crystal	symmetry	method	ΔHf [eV/atom]
Hf2W3N5	I4/mmm	MACE-MPA-0 (machine-learned potential)	-0.73